HSE06 run on monoclinic zirconium oxide, substitutional Cl impurity at the O site next to a substitutional Hf impurity at the Zr site (ClO–HfZr), charge 0, spin 1/2, on the O site with 3 Zr at a mean 2.09 Å, about C1 symmetry, nucleus: Zr with 7 O at 2.06 to 2.29 Å, 3.12 Å from the atom with the most spin (remark: hardly checked against measurements for such a metal; much of the isotropic part may be the PAW potential's error; the isotropic part is numerically unsure by about 3 MHz; the orbital term is left out, and may be large; the isotropic part lacks core polarization) finished: principal ⁹¹Zr hyperfine value (smallest in size) = 16.2 MHz, principal ⁹¹Zr hyperfine value (middle in size) = 32.6 MHz, principal ⁹¹Zr hyperfine value (largest in size) = 40.1 MHz
HSE06 run on ordered Hf₀.₅Zr₀.₅O₂ [Pc], substitutional Mg impurity at the Hf site next to an O monovacancy (MgHf–VO), polar orthorhombic phase, Hf and Zr in alternate (001) planes, charge +1, spin 1/2, on the O site with 2 Hf and 1 Zr at a mean 2.11 Å, about C1 symmetry, nucleus: Zr with 7 O at 2.10 to 2.22 Å, 2.15 Å from the atom with the most spin (remark: this charge is never the stable one; the isotropic part is numerically unsure by about 3 MHz; the isotropic part lacks core polarization) finished: principal ⁹¹Zr hyperfine value (smallest in size) = 12.2 MHz, principal ⁹¹Zr hyperfine value (middle in size) = 12.4 MHz, principal ⁹¹Zr hyperfine value (largest in size) = 14.0 MHz